With HSE06, we obtain for Pb on Bi's site in Bi4Se3S3 in Pmc21 (site 2a at 0 0.09 0) a (+1/−1) level relative to the valence band maximum of 0.40 eV and a (+1/−1) level's depth below the conduction band minimum of 1.28 eV. Calculations on the Vac_S defect in GaAgSiS4 in #82 with r2SCAN with HSE06 band edges yield a (+2/0) level relative to the valence band maximum of 0.88 eV, a (+2/0) level's depth below the conduction band minimum of 2.68 eV, a (0/−1) level relative to the valence band maximum of 2.21 eV, a (0/−1) level's depth below the conduction band minimum of 1.35 eV, a (−1/−2) level relative to the valence band maximum of 2.85 eV and a (−1/−2) level's depth below the conduction band minimum of 0.71 eV. Calculations on the Cl_O defect in monocalcium silicate-walstromite (crystallographic site 2i, (x, y, z) = (0.41, 0.38, 0.41)) with r2SCAN with HSE06 band edges yield a (+1/−1) level relative to the valence band maximum of 4.70 eV and a (+1/−1) level's depth below the conduction band minimum of 1.89 eV. Calculations on the O_As defect in Sn8Ba13Si6As22 in #121 (at (x, y, z) = (0.19, 0, 0.5), Wyckoff 8g) with HSE06 yield a (+1/0) level relative to the valence band maximum of 1.15 eV and a (+1/0) level's depth below the conduction band minimum of 0.02 eV. With r2SCAN with HSE06 band edges, we obtain for the Vac_N defect in Al17O21N3 in #1 (site 1a: 0.86 0.09 0.84) (remark: further charges may be stable) a (0/−1) level relative to the valence band maximum of 5.79 eV and a (0/−1) level's depth below the conduction band minimum of 0.08 eV. With HSE06, we obtain for the Vac_Si defect in CuTb3SiSe7 in #173 (remark: further charges may be stable; 4f levels left out) a (+2/+1) level relative to the valence band maximum of 0.74 eV, a (+2/+1) level's depth below the conduction band minimum of 1.61 eV, a (+1/0) level relative to the valence band maximum of 0.84 eV, a (+1/0) level's depth below the conduction band minimum of 1.51 eV, a (0/−2) level relative to the valence band maximum of 1.07 eV and a (0/−2) level's depth below the conduction band minimum of 1.28 eV. With r2SCAN with HSE06 band edges, we obtain for the Zn_i defect in rock salt magnesium monoxide (remark: further charges may be stable) a (+2/+1) level relative to the valence band maximum of 5.37 eV, a (+2/+1) level's depth below the conduction band minimum of 1.17 eV, a (+1/0) level relative to the valence band maximum of 5.62 eV and a (+1/0) level's depth below the conduction band minimum of 0.92 eV. With r2SCAN+rVV10 with HSE06 band edges, we obtain for the C_As defect in In4As3P in #25 (at (x, y, z) = (0, 0.25, 0.75), Wyckoff 2g) a (0/−1) level relative to the valence band maximum of 0.02 eV and a (0/−1) level's depth below the conduction band minimum of 0.62 eV. Calculations on the (N_O + F_O) complex in hafnon (hafnium(IV) silicate) with HSE06 (remark: the host may rearrange around F_O–N_O(-2)) yield a (0/−2) level relative to the valence band maximum of 5.92 eV and a (0/−2) level's depth below the conduction band minimum of 1.32 eV. Calculations on the Vac_O defect in rubidium lanthanum tungstate in #12 (crystallographic site 4i, (x, y, z) = (0.49, 0, 0.65)) with HSE06 yield a (−1/−2) level relative to the valence band maximum of 4.68 eV and a (−1/−2) level's depth below the conduction band minimum of 0.52 eV. Calculations on interstitial H in Cd4SeS3 in Pmn21 with HSE06 (remark: further charges may be stable) yield a (+1/−1) level relative to the valence band maximum of 1.99 eV and a (+1/−1) level's depth below the conduction band minimum of 0.06 eV. Calculations on the F_Te defect in mercury cadmium telluride (HgCd7Te8) in #216 (at (0.87, 0.87, 0.87) on a 16e lattice site) with r2SCAN+rVV10 with HSE06 band edges yield a (+1/−1) level relative to the valence band maximum of 0.83 eV and a (+1/−1) level's depth below the conduction band minimum of 0.45 eV. With r2SCAN+rVV10 with HSE06 band edges, we obtain for V on Mg's site in AgMg2AlTe4 in I-42m (remark: further charges may be stable) a (+1/0) level relative to the valence band maximum of 1.00 eV, a (+1/0) level's depth below the conduction band minimum of 1.68 eV, a (0/−1) level relative to the valence band maximum of 2.51 eV and a (0/−1) level's depth below the conduction band minimum of 0.16 eV. Calculations on the (Ca_Al + C_N) complex in w-aluminium nitride with HSE06 yield a (0/−1) level relative to the valence band maximum of 1.37 eV, a (0/−1) level's depth below the conduction band minimum of 4.22 eV, a (−1/−2) level relative to the valence band maximum of 3.29 eV and a (−1/−2) level's depth below the conduction band minimum of 2.31 eV. Calculations on the Rh_i defect in mercury rhodium selenide (HgRh2Se4) in #227 with r2SCAN with HSE06 band edges yield a (+1/0) level relative to the valence band maximum of 0.94 eV and a (+1/0) level's depth below the conduction band minimum of 0.01 eV. Calculations on the Cl_O defect in zinc tin oxide (ZnSn2O5) in #63 (4c site (0, 0.78, 0.25)) with r2SCAN with HSE06 band edges yield a (+1/0) level relative to the valence band maximum of 2.72 eV and a (+1/0) level's depth below the conduction band minimum of 0.02 eV.